DFT results

Formula  Space group  Functional  Volume [Å³ per atom]
MoSe3  Im-3  GAM  23.2
SnReS₂Se₂  P6̄m2  SCAN+rVV10  21.6